Computed values

When C4H10Cl4NbS2 (P2_1) is calculated with r²SCAN+rVV10, the electron effective mass in a direction tilted 7 degrees from the a axis is 20 m_0 and the electron m* (∥ b) is 28 m_0.

When CuSeO3 (P-1) is calculated with DFT (r2SCAN), the formation energy relative to the convex hull is 0.0 meV/atom, the atomisation energy per atom is 3.78 eV atom⁻¹ and the density is 4.67 g/cc.

We ran DFT (r2SCAN) on YNi4Ge (yttrium nickel germanide) (Cmmm) and found that its main component Vzz of the EFG tensor at Y is 8.43 ×10²¹ V/m², its (Vxx − Vyy)/Vzz at the Y site is 0.46, its main component Vzz of the EFG tensor at Ge is 5.68 ×10²¹ V/m², its (Vxx − Vyy)/Vzz at the Ge site is 0.36, its Ge quadrupolar coupling magnitude is 26.9 MHz and its maximum germanium nuclear quadrupole resonance (NQR) frequency is 4.44 MHz.

We ran DFT (r2SCAN) on Y4N2Te2S (C2/m) and found that its Pugh ratio (K/G) is 1.87, its longitudinal elastic wave velocity (vl) is 4.77 km/s, its shear-wave speed cs is 2.66 km/s, its Debye sound velocity vD is 2.97 km/s, its θD is 305 K and its κL,min is 0.67 W/m-K.

We ran hybrid DFT (HSE06) on Ir2CrSi (iridium chromium silicide) (I4/mmm) and found that its computed band-gap energy is 0.0 eV.

We ran DFT (r2SCAN) on intermetallic Nb6VCu (I4/mmm) and found that its heat of formation is 0.1 eV atom⁻¹.

When intermetallic Ca2RhPt3Ga4 (P-4m2) is calculated with DFT (r2SCAN), the ρ × λ (worst axis) is 24.6 ×10⁻¹⁶ Ω m².

We ran DFT (r2SCAN) on PdCu5Si2 (palladium copper silicide) (Immm) and found that its minimum copper–silicon bond distance d_min is 2.39 Å and its minimum palladium–silicon bond distance d_min is 2.56 Å.

We ran r²SCAN+U shifted to the HSE06 gap on ZnFe2(SeO3)4 (Pc) and found that its refractive index (589 nm, 26° from c) is 2.00, its nb(589 nm) is 2.01 and its index of refraction at 589 nm along a principal axis tilted 23° from a is 2.04.

When intermetallic TiPt6In (P4/mmm) is calculated with DFT (r2SCAN), the nearest-neighbour Pt–Pt distance is 2.74 Å, the minimum titanium–platinum bond distance d_min is 2.74 Å and the minimum platinum–indium bond distance d_min is 2.80 Å.

When ordered Mg0.2Zn0.8Se (P3m1) is calculated with r²SCAN with spin–orbit coupling, the r²SCAN energy gap with spin-orbit interaction is 1.87 eV.

We ran r²SCAN+U on RaNp2F11 (Ibam) and found that its computed band-gap energy is 0.0 eV.